Relaxed structures from a DFT study of an O vacancy near the interface of SiO2 on the polar faces of 4H-SiC (model 3)

They can include metastable forms and reference structures, such as a clean host or a free molecule. Learned potentials proposed many of the starting structures, and made any amorphous part.

A periodic cell (C182H16O123Si238, charge +1, net moment 1 μB), relaxed in HSE06:
559
Lattice="10.6704 11.089 0 -11.524 11.089 0 -0.2774 0.1456 26.3739" pbc="T T T"
C 4.098 4.491 0.637
C 3.276 7.474 0.593
C 3.708 15.601 0.596
C 2.832 18.59 0.599
C -0.97 3.014 0.743
C -2.552 9.031 0.745
C 5.509 9.631 0.689
C -5.612 9.666 0.693
C -0.394 11.156 0.735
C -3.526 11.917 0.687
C 7.599 11.871 0.685
C -6.515 12.625 0.73
C 4.603 12.617 0.702
C 1.531 13.282 0.735
C -1.403 14.116 0.727
C -4.416 14.859 0.706
C 6.722 14.859 0.676
C 0.726 16.317 0.743
C 0.026 0.058 0.765
C 1.945 2.186 0.771
C 1.149 5.221 0.76
C -1.792 5.971 0.789
C -4.785 6.73 0.751
C 6.301 6.705 0.786
C 0.344 8.175 0.79
C 8.513 8.97 0.814
C -8.703 10.42 0.846
C 2.422 10.416 0.84
C -2.234 17.063 0.789
C -0.098 19.267 0.803
Si 3.295 13.852 1.228
Si -2.244 4.243 1.334
Si 2.856 5.74 1.289
Si -3.062 7.209 1.314
Si -6.1 7.949 1.305
Si 5.007 7.935 1.322
Si -3.938 10.213 1.338
Si -6.938 10.901 1.313
Si 4.201 10.885 1.288
Si -1.767 12.382 1.285
Si 9.336 12.355 1.29
Si 6.312 13.117 1.315
Si -7.831 13.845 1.273
Si 0.295 14.599 1.335
Si -2.691 15.344 1.327
Si -5.699 16.077 1.333
Si 5.431 16.079 1.302
Si 2.437 16.837 1.266
Si 0.719 3.499 1.359
Si -0.1 6.456 1.38
Si 2.044 8.656 1.377
Si -0.838 9.458 1.407
Si 7.177 10.174 1.373
Si -4.82 13.141 1.351
Si -0.537 17.551 1.373
Si -3.503 18.293 1.36
Si 1.589 19.757 1.393
Si -1.302 20.536 1.419
Si -9.915 11.638 1.641
Si 1.211 11.647 1.626
C 0.742 3.503 3.244
C -2.243 4.243 3.22
C 2.878 5.734 3.193
C -3.078 7.234 3.2
C -6.093 7.948 3.194
C 5.003 7.942 3.211
C -3.926 10.164 3.21
C 7.166 10.16 3.243
C -6.938 10.893 3.213
C 4.17 10.89 3.198
C -1.8 12.373 3.195
C 9.297 12.368 3.209
C -4.807 13.117 3.221
C 6.3 13.115 3.2
C -7.811 13.853 3.189
C 3.294 13.857 3.155
C 0.318 14.592 3.224
C -2.676 15.331 3.217
C -5.676 16.071 3.215
C 5.434 16.076 3.187
C 2.456 16.824 3.174
C -3.512 18.305 3.24
C -0.099 6.465 3.255
C 2.04 8.671 3.259
C -0.927 9.432 3.266
C -0.529 17.551 3.253
C 1.607 19.76 3.271
C -1.351 20.517 3.292
C -9.917 11.635 3.427
C 1.184 11.639 3.407
Si 2.451 4.006 3.846
Si -3.521 5.482 3.827
Si 4.576 6.219 3.848
Si -4.377 8.437 3.836
Si -5.228 11.388 3.848
Si 5.876 11.389 3.849
Si -3.091 13.607 3.844
Si 8.01 13.602 3.842
Si 5.01 14.35 3.815
Si -6.1 14.351 3.842
Si 2.03 15.096 3.825
Si -3.955 16.568 3.847
Si 4.154 17.308 3.828
Si 0.304 1.797 3.919
Si -0.534 4.74 3.869
Si 1.609 6.949 3.88
Si -1.373 7.7 3.874
Si 6.72 8.433 3.857
Si -7.362 9.171 3.869
Si 3.743 9.173 3.868
Si 0.769 9.89 3.94
Si -2.222 10.66 3.865
Si 8.876 10.654 3.88
Si -8.19 12.141 3.905
Si 2.922 12.143 3.883
Si -0.119 12.891 3.906
Si -0.964 15.83 3.861
Si 1.179 18.036 3.873
Si -1.802 18.788 3.886
Si 0.334 20.978 3.957
C 2.459 4.004 5.742
C -3.52 5.484 5.721
C 4.583 6.219 5.738
C -4.376 8.432 5.726
C 6.719 8.43 5.745
C -5.222 11.381 5.735
C 5.874 11.385 5.738
C -3.089 13.604 5.734
C 8.008 13.605 5.735
C -6.086 14.347 5.731
C 5.014 14.349 5.712
C 2.034 15.092 5.725
C -3.949 16.566 5.737
C 4.159 17.309 5.72
C 0.317 1.791 5.793
C -0.526 4.745 5.756
C 1.609 6.956 5.765
C -1.379 7.701 5.759
C -7.36 9.175 5.757
C 3.737 9.177 5.757
C 0.758 9.904 5.808
C 8.867 10.65 5.768
C -2.23 10.65 5.752
C -8.198 12.136 5.782
C 2.902 12.138 5.764
C -0.108 12.88 5.779
C -0.954 15.83 5.751
C 1.183 18.041 5.761
C -1.806 18.786 5.772
C 0.331 20.992 5.825
Si 6.296 13.114 6.348
Si 5.439 16.077 6.342
Si 0.755 3.517 6.392
Si -2.235 4.248 6.354
Si 2.885 5.724 6.383
Si -0.097 6.469 6.388
Si -3.09 7.205 6.361
Si -6.083 7.938 6.366
Si 5.012 7.939 6.376
Si 2.04 8.673 6.411
Si -0.955 9.419 6.408
Si -3.941 10.149 6.366
Si 7.155 10.15 6.373
Si -6.927 10.894 6.385
Si 4.172 10.897 6.382
Si -9.917 11.644 6.413
Si 1.184 11.646 6.4
Si -1.812 12.376 6.38
Si 9.284 12.375 6.388
Si -4.802 13.112 6.351
Si -7.786 13.865 6.379
Si 3.314 13.867 6.364
Si 0.331 14.607 6.382
Si -2.661 15.335 6.358
Si -5.661 16.075 6.357
Si 2.46 16.812 6.372
Si -0.523 17.556 6.389
Si -3.518 18.291 6.371
Si 1.612 19.759 6.413
Si -1.383 20.505 6.418
C -2.226 4.25 8.232
C -3.082 7.205 8.24
C -3.939 10.14 8.249
C -4.803 13.107 8.228
C 6.294 13.108 8.226
C 3.308 13.862 8.242
C -2.651 15.338 8.234
C -5.662 16.075 8.237
C 5.437 16.075 8.225
C 0.761 3.515 8.275
C 2.882 5.726 8.267
C -0.09 6.478 8.274
C -6.085 7.934 8.251
C 5.009 7.935 8.259
C 2.035 8.678 8.295
C -0.952 9.421 8.293
C 7.157 10.14 8.257
C -6.933 10.892 8.262
C 4.163 10.893 8.26
C -9.92 11.644 8.301
C 1.18 11.644 8.29
C -1.806 12.369 8.251
C 9.289 12.37 8.258
C -7.792 13.863 8.254
C 0.336 14.603 8.267
C 2.457 16.814 8.258
C -0.516 17.565 8.275
C -3.51 18.293 8.25
C 1.609 19.764 8.297
C -1.379 20.509 8.303
Si -3.941 3.753 8.828
Si -4.367 14.842 8.832
Si 2.04 2.283 8.922
Si -0.951 3.004 8.873
Si 4.152 4.49 8.89
Si 1.18 5.241 8.913
Si -1.797 5.981 8.875
Si -4.787 6.713 8.859
Si 6.309 6.713 8.867
Si 3.306 7.44 8.923
Si 0.33 8.198 8.943
Si -2.652 8.916 8.914
Si -5.651 9.657 8.879
Si 5.445 9.658 8.884
Si -8.639 10.402 8.917
Si 2.459 10.404 8.914
Si -0.533 11.148 8.925
Si 10.562 11.147 8.933
Si -3.514 11.871 8.856
Si 7.582 11.871 8.86
Si -6.52 12.626 8.871
Si 4.577 12.626 8.867
Si 1.615 13.373 8.914
Si -1.376 14.093 8.87
Si 3.727 15.578 8.88
Si 0.755 16.329 8.908
Si -2.223 17.069 8.878
Si 2.881 18.528 8.918
Si -0.097 19.285 8.946
Si -3.08 20.004 8.921
C -0.949 2.992 10.748
C -3.935 3.754 10.688
C -4.778 6.715 10.733
C -3.519 11.857 10.724
C 7.577 11.857 10.729
C -6.53 12.624 10.75
C 4.567 12.624 10.748
C -1.374 14.081 10.745
C -4.36 14.843 10.691
C -5.205 17.805 10.74
C -0.114 0.066 10.84
C 4.144 4.49 10.778
C 1.175 5.243 10.808
C -1.778 5.984 10.755
C 3.298 7.434 10.828
C -2.64 8.904 10.823
C 5.443 9.649 10.765
C -5.653 9.65 10.76
C -8.641 10.407 10.807
C 2.456 10.407 10.806
C -0.54 11.155 10.832
C -9.478 13.378 10.826
C 1.619 13.379 10.819
C 3.719 15.578 10.77
C 0.75 16.332 10.804
C -2.204 17.073 10.759
C 2.873 18.522 10.823
C -3.067 19.993 10.831
C 0.337 8.212 10.859
C -0.089 19.299 10.862
Si -2.217 4.247 11.299
Si -5.223 4.986 11.292
Si -4.801 13.11 11.272
Si 6.295 13.11 11.273
Si -2.641 15.336 11.301
Si -5.649 16.075 11.297
Si 0.738 3.517 11.406
Si -3.073 7.158 11.425
Si -6.072 7.919 11.379
Si 5.023 7.918 11.385
Si -3.941 10.138 11.376
Si 7.155 10.138 11.381
Si -6.925 10.892 11.385
Si 4.173 10.892 11.387
Si -9.917 11.649 11.437
Si 1.18 11.651 11.431
Si -1.857 12.383 11.419
Si 9.239 12.383 11.424
Si 0.312 14.607 11.404
Si -3.499 18.247 11.43
Si 2.871 5.704 11.472
Si -0.086 6.481 11.457
Si -9.046 8.699 11.488
Si 2.05 8.699 11.489
Si -0.948 9.439 11.507
Si -7.762 13.869 11.466
Si 3.335 13.869 11.461
Si 2.446 16.792 11.466
Si -0.513 17.568 11.459
Si -1.373 20.527 11.513
C -2.188 4.259 13.117
C -5.24 4.992 13.104
C -4.806 13.088 13.078
C 6.29 13.088 13.08
C -2.613 15.348 13.121
C -5.666 16.079 13.108
C -6.066 7.885 13.249
C -3.954 10.112 13.247
C 0.709 3.523 13.284
C -3.068 7.109 13.347
C 5.029 7.881 13.255
C 7.143 10.11 13.253
C -6.905 10.886 13.266
C 4.194 10.886 13.27
C -9.915 11.683 13.318
C 1.181 11.685 13.312
C -1.912 12.396 13.342
C 9.183 12.395 13.348
C 0.283 14.615 13.283
C 2.864 5.68 13.427
C -0.06 6.494 13.374
C -9.012 8.728 13.42
C 2.083 8.728 13.422
C -7.726 13.875 13.443
C 3.371 13.875 13.439
C 2.439 16.77 13.421
C -0.487 17.581 13.376
C -3.494 18.197 13.351
C -0.942 9.466 13.464
C -1.364 20.554 13.471
Si 0.24 1.801 13.834
Si -2.815 2.661 13.843
Si -4.354 8.355 13.825
Si 6.743 8.351 13.829
Si -5.197 11.425 13.757
Si 5.902 11.425 13.765
Si -0.187 12.892 13.83
Si -3.241 13.749 13.842
Si 4.207 17.233 13.843
Si -0.583 4.766 13.875
Si -3.56 5.269 13.86
Si 4.633 6.138 13.852
Si -8.16 12.117 13.914
Si 2.936 12.116 13.909
Si -5.872 14.393 13.873
Si 5.224 14.395 13.871
Si -1.01 15.856 13.886
Si -3.986 16.356 13.864
Si 2.39 3.918 14.031
Si 1.651 7.002 14.029
Si -1.383 7.689 14
Si -7.236 9.164 13.953
Si 3.86 9.162 13.956
Si -2.318 10.666 13.983
Si 8.78 10.662 13.988
Si 1.965 15.008 14.026
Si 1.225 18.092 14.023
Si -1.808 18.777 14.005
Si -10.284 10 14.066
Si 0.807 10 14.056
C -3.934 3.737 15.083
C -4.359 14.822 15.084
O 0.095 1.87 15.445
O -4.382 8.252 15.449
O -5.073 11.644 15.371
O 6.038 11.646 15.38
O -0.335 12.969 15.44
O -0.89 4.837 15.504
O -6.246 5.947 15.452
O 4.85 5.922 15.461
H -1.404 7.661 15.482
O 6.711 8.239 15.452
O -8.096 11.936 15.536
O 2.996 11.928 15.531
O -1.319 15.928 15.52
H -1.829 18.746 15.486
O -6.858 9.139 15.582
O 4.236 9.132 15.585
O -2.637 10.682 15.616
O 8.464 10.663 15.62
O 2.05 3.64 15.661
O 1.774 7.201 15.667
O -10.069 10.251 15.711
O 1.008 10.253 15.7
O 1.629 14.731 15.656
O 1.342 18.296 15.658
H -3.931 3.732 16.167
H -4.356 14.813 16.168
Si -3.985 11.103 16.433
Si 7.118 11.082 16.441
Si 1.017 2.653 16.507
Si -5.534 8.74 16.473
Si 5.557 8.723 16.476
Si 0.594 13.746 16.502
Si -9.117 11.266 16.595
Si 1.964 11.261 16.581
Si 4.281 17.138 17.045
Si -0.582 4.887 17.087
Si 4.711 6.024 17.057
Si -1.002 15.976 17.104
Si 1.865 6.758 17.221
Si 1.436 17.86 17.211
O -4.787 9.947 17.258
O 6.303 9.931 17.259
O -9.815 12.547 17.329
O 1.279 12.545 17.318
O -3.618 12.297 17.437
O 0.008 3.438 17.496
O 0.584 5.883 17.49
O 3.177 5.874 17.48
O -5.864 7.524 17.486
O 5.226 7.506 17.485
O 7.506 12.247 17.469
O -0.404 14.528 17.503
O 0.165 16.976 17.489
O 2.75 16.982 17.471
O 2.694 10.534 17.812
O -8.367 10.555 17.825
O -6.025 15.912 17.776
O 5.06 15.931 17.758
O -1.772 5.492 18.012
O -2.171 16.553 18.07
O 1.827 7.843 18.422
O 1.403 18.955 18.399
Si 7.171 12.735 18.947
Si -3.876 12.751 18.942
O 6.576 14.233 18.951
O -4.448 14.26 19.012
Si -5.768 15.176 19.189
Si 5.271 15.158 19.153
Si -1.464 6.261 19.43
O -0.589 7.642 19.435
Si -8.468 10.517 19.439
Si 2.555 10.535 19.422
Si -1.894 17.342 19.486
O -0.975 18.695 19.469
O 4.008 14.247 19.593
Si 0.913 8.204 19.72
O -4.925 11.754 19.684
O 6.105 11.756 19.686
O -2.462 12.658 19.725
O -7.006 14.241 19.653
Si 0.518 19.295 19.723
O 1.142 9.817 19.843
O 8.553 12.723 19.791
O -7.212 9.581 19.897
O 3.812 9.637 19.926
O -9.888 9.814 19.864
O -2.913 6.649 20.016
O -3.346 17.821 19.982
O -8.365 11.991 20.123
O 2.589 12.031 20.064
O -5.124 5.176 20.293
O -0.662 5.167 20.333
O -5.517 16.324 20.294
O 5.867 7.893 20.475
O -1.2 16.242 20.47
O -5.201 7.814 20.577
Si 3.386 13.274 20.738
Si -4.754 17.672 20.743
Si -4.319 6.48 20.774
Si -7.583 13.245 20.801
Si -6.288 8.922 21.043
Si 4.768 8.946 21.027
O 1.37 7.606 21.17
O 0.987 18.683 21.159
Si -5.136 11.661 21.294
Si 5.833 11.7 21.291
Si -2.275 12.544 21.333
Si 8.593 12.819 21.395
O 4.569 12.637 21.644
O -5.456 10.137 21.737
O 5.567 10.17 21.748
O -6.359 12.64 21.687
O 2.465 14.163 21.727
O -1.716 3.236 21.827
Si -0.706 4.491 21.792
O -1.713 13.961 21.838
O -8.506 14.108 21.807
Si -1.147 15.465 21.884
O 3.822 8.115 22.032
O 9.67 11.807 22.032
O -3.755 12.195 21.967
O 7.142 12.365 21.979
O 2.802 5.675 22.097
O -7.268 8.188 22.087
O 2.482 16.819 22.114
O -3.968 6.216 22.348
Si 2.486 7.254 22.29
O -4.433 17.502 22.321
Si 2.081 18.38 22.306
O 0.726 4.077 22.372
O 0.322 15.409 22.525
Si 2.318 4.222 22.62
Si 1.928 15.39 22.627
O -1.366 5.599 22.77
O -2.102 16.257 22.895
O -2.43 9.5 23.28
O 8.72 9.704 23.291
Si -2.818 5.809 23.392
Si -3.356 17.07 23.427
Si 9.473 11.123 23.473
O 2.047 7.568 23.861
O 1.576 18.697 23.854
O -11.252 11.078 24.14
O -2.74 18.378 24.138
O 2.644 4.186 24.223
O -0.244 10.872 24.248
O 2.377 15.277 24.197
Si -3.228 8.543 24.333
O -3.148 4.628 24.41
O -2.651 7.094 24.369
Si -1.794 10.531 24.356
Si -3.409 19.802 24.414
O -2.6 11.858 24.542
O 8.573 12.005 24.483
O 6.517 8.521 24.587
O -4.779 8.661 24.559
O -4.272 13.633 24.648
O 4.954 15.422 24.599
O -4.044 16.239 24.607
O 4.016 9.037 24.689
O -7.231 9.188 24.717
O 6.022 10.989 24.664
O -5.234 11.186 24.704
O 6.469 13.415 24.721
O -6.35 15.05 24.674
O 4.088 6.339 24.78
O 3.637 17.563 24.779
Si 3.864 4.768 25.139
Si 3.196 7.679 25.054
Si -7.974 7.772 25.064
Si 3.535 15.974 25.107
Si 5.434 9.589 25.216
Si -5.823 9.758 25.227
Si 7.131 12.049 25.212
Si -4.041 12.172 25.233
Si 6.355 14.925 25.197
Si -4.842 15.009 25.238
O -2.496 9.392 25.611
Si -10.718 11.503 25.589
Si 0.447 11.497 25.599
O 1.359 1.978 25.746
O 0.941 13.068 25.693
O 8.597 9.367 25.806
O -9.374 10.566 25.816
O 1.779 10.564 25.793
H -1.208 3.183 26.021
H 0.825 5.354 26.036
H -5.081 6.86 26.032
H 4.343 12.738 25.979
H -6.802 12.767 26.007
H -1.652 14.286 26.004
H 0.392 16.459 26.02
H -2.015 6.097 26.077
H 6.045 6.838 26.067
H 0.088 8.312 26.067
H -2.481 17.232 26.073
H -0.375 19.43 26.08
